Computed values

1. (110) monoclinic Co$_3$In$_2$O$_8$ surface [C2/m], 14.8 Å slab: r²SCAN net spin moment 0.18 μB/atom
2. (001) monoclinic Gd$_2$SCl$_4$ surface [C2/c], 6.8 Å slab: PBEsol net spin moment 2.00 μB/atom